Computed values

Calculations on the aqueous conversion of [Zr(C2O4)(H2O)6]²⁺ (dodecahedral, singlet, ligand bound by 2 carboxyl O) to [Zr(C2O4)(H2O)7]²⁺ (capped square antiprismatic, singlet, ligand bound by 2 carboxyl O) (balanced by liquid water; ligand, in any protonation state: oxalate) with ωB97M-V/SMD//B3LYP-D4 with no outer waters (remark: not checked against measurements) yield a Gibbs energy change under standard-state conditions at 25 °C of 32.0 kJ/mol.
Calculations on tetrakis(dimethylamido)hafnium adsorbed on a full inhibitor layer of thiophene (bound by thiophene → C4H4S*; 2.7 per nm²) on clean W(110) surface (A = 1.48 nm² per cell) with optB88-vdW//r²SCAN+rVV10 (remark: not checked against measurements) yield an adsorption energy of the intact molecule, negative when bound of -1.14 eV.